Simulation summary

## Cs3RbH4Po4 (space group Imm2)
r2SCAN meta-GGA results
average distance from Cs to its 4 nearest neighbors: 3.371 angstrom